{"formula": "the gas-phase reaction W(C6H6)2 → W(cyclo[CCHCHCHCHCH])(C6H6) + H", "xc": "ωB97M(2)//PBE0-D3(BJ)", "remark": "not checked against measurements", "enthalpy of reaction at 298 K [kJ/mol]": 412.4}
{"formula": "a-InGaZnO4 (cooling rate 270 K/ps)", "case": "In atom (bonded to 4 O; to 5 O without the defect; 3.67 Å from the defect) at an O vacancy (charge +2; the missing O was bonded to 1 In and 2 Ga; nearest metals Ga at 1.6 Å, Ga at 2.1 Å, In at 2.3 Å, In at 3.3 Å and Zn at 3.6 Å)", "xc": "HSE06 on r2SCAN geometries", "remark": "such values missed their lab check, which had only other elements; a learned potential made the glass; includes a lasting rearrangement of the glass", "¹¹⁵In NQCC (C_Q) [MHz]": 251}
{"formula": "gas-phase dissociation Rh(C5Me5)(C2H4)⁻ → Rh(C5Me5)⁻ + C2H4", "xc": "ωB97M-V//ωB97X-D3(BJ)", "remark": "not checked against measurements", "energy change on dissociation at 0 K [eV]": 2.21}
{"formula": "α-cristobalite SiO2(101) slab terminated with NH2 at 4.9 groups/nm²", "case": "reaction N-H* + HfCl4 → N-HfCl3* + HCl, 1.63 nm² cell", "xc": "optB88-vdW//r2SCAN+rVV10", "remark": "r2SCAN+rVV10 missed its lab check on barriers; the slab has a lower form; the surface is metastable, as it has a lower form", "activation barrier relative to the adsorbed state [eV]": 1.21, "E_TS − E(separated reactants) [eV]": -0.47}
{"formula": "the gas-phase dissociative ionization e⁻ + RuO2F2 → RuOF2⁺ + O + 2 e⁻", "xc": "ωB97M-V//ωB97X-D3(BJ)", "remark": "not checked against measurements; unsure, as CCSD(T) disagrees; a ground state's spin is unsure", "thermochemical threshold at 0 K [eV]": 14.08}
{"formula": "a free-standing (110) film of 8 cation layers cut from tetragonal (P42/nmc) ZrO2", "case": "indexed on a 3.6 × 3.6 × 5.2 Å cell, with 2 H2O taken up on each face per 26 Å² cell", "xc": "HSE06 on r2SCAN+rVV10 geometries", "remark": "not checked against measurements", "total energy referenced to the bulk monoclinic (P21/c) crystal and isolated H2O molecules at T = 0 K [meV per cation]": 70.8, "polymorph energy of the bulk from which the slab was cut, measured from the monoclinic (P21/c) bulk [meV per cation]": 95.3}
{"formula": "Ge–H bond cleavage in the germanium cluster model GeH(GeH3)2-H by OH⁻ in aqueous solution", "case": "2 further explicit waters, etchant at 1 mol/L, associative path", "xc": "ωB97M-V/C-PCM//B3LYP-D4", "remark": "this method missed its lab check; no saddle was found, so a constrained structure stands in for it", "free energy of the second transition state (Ge–H bond breaking) relative to the isolated reactants at 25 °C [kJ/mol]": 111.9}
{"formula": "Rh(111) with adsorbed CF3 and no other surface species or termination layer", "case": "coverage 1.01 per nm², intact", "xc": "rev-vdW-DF2", "min. d(C–Rh), adsorbate C to surface Rh [Å]": 2.03}
{"formula": "Ga + Ag system (two neutral atoms in free space)", "case": "lowest electronic state found, spin-unrestricted", "xc": "scalar-relativistic LDA", "remark": "unlike r2SCAN's", "2M_S at R = 1.3 Å": 0.00}
{"formula": "MeCp/Ir(211) adlayer", "case": "1.82 nm² cell", "xc": "rev-vdW-DF2", "remark": "not checked against measurements", "average formation energy per adsorbate at a coverage of 0.5 nm⁻², relative to gas-phase CH4 and H2 [eV]": 3.52, "average formation energy per adsorbate at a coverage of 1.1 nm⁻², relative to gas-phase CH4 and H2 [eV]": 3.56, "average formation energy per adsorbate at a coverage of 1.6 nm⁻², relative to gas-phase CH4 and H2 [eV]": 3.69, "average formation energy per adsorbate at a coverage of 2.2 nm⁻², relative to gas-phase CH4 and H2 [eV]": 3.79, "average formation energy per adsorbate at a coverage of 2.7 nm⁻², relative to gas-phase CH4 and H2 [eV]": 4.23, "average formation energy per adsorbate at a coverage of 3.3 nm⁻², relative to gas-phase CH4 and H2 [eV]": 4.65}
{"formula": "amorphous InGaZnO_x (In/Ga/Zn molar ratio 2/1/1)", "case": "O atom (bonded to 2 In, 1 Ga and 1 Zn at 1.93 to 2.23 Å), defect-free, quenched sample 3", "xc": "LAK on r2SCAN geometries", "remark": "such values missed their lab check; a learned potential made the glass; the sign means little, as η is near 1", "C_Q(¹⁷O) [MHz]": -3.51}
{"formula": "wz-GaN with a cation-site In concentration of 8.33%", "case": "(0001) film at -1% biaxial strain, one quasi-random Ga44In4N48 cell", "xc": "DFT (PBEsol)", "remark": "not checked against measurements", "unit-cell parameter a [Å]": 3.180, "c-axis lattice parameter [Å]": 5.256}
{"formula": "ionizing electron–SeCl(NH2) collision producing SeCl + NH2⁺ + 2e in the gas phase", "xc": "CCSD(T)//ωB97X-D3(BJ)", "remark": "not checked against measurements", "thermochemical threshold at 0 K [eV]": 13.72}
{"formula": "Ru(0001) with no preadsorbed species", "case": "band of the symmetric Ru-N stretch of NH2 bonded to two Ru (mixed with the skeletal bend at Ru bonded to N and 9 Ru; one mode per cell) at the reacting site after the step NH3 → NH2* + H* (NH3 dissociates at a bond to H), 1.0 nm² cell", "xc": "DFT (PBEsol)", "remark": "not checked against measurements; the product may have lower forms", "out-of-plane IR intensity per cell [km/mol]": 0.3}
{"formula": "amorphous InGaZnO_x (In/Ga/Zn molar ratio 4/1/1)", "case": "O atom (neighbours Zn at 1.93 Å (which has 4 O), Zn at 1.94 Å (4 O), In at 2.01 Å (5 O), Zn at 2.16 Å (5 O)), defect-free, quenched sample 1, 1 eV broadening, energy scale calibrated to ZnO's measured peak", "xc": "r2SCAN with half a core hole", "remark": "not checked against measurements; a learned potential made the glass", "O K-edge XAS peak cross-section (1st of 4 peaks) [Mb]": 1.04, "X-ray absorption cross-section σ at the 2nd of 4 O K-edge peaks [Mb]": 0.88, "photoabsorption cross-section σ at the 3rd of 4 O K-edge peaks [Mb]": 0.87, "peak absorption cross section σ_peak at the oxygen K edge (4th peak out of 4) [Mb]": 0.56}
{"formula": "P21/c monoclinic phase of HfO2 with Y dopants on 6.25% of cation sites and Nb co-dopants on 6.25%", "case": "stress-free, one quasi-random Hf28Y2Nb2O64 cell", "xc": "HSE06 hybrid DFT", "tr(ε^S)/3 (static, relative)": 18.1, "lowest principal clamped static permittivity ε^S": 14.9, "intermediate principal value of the clamped static dielectric tensor": 18.7, "largest principal static ε_r at constant strain": 20.5}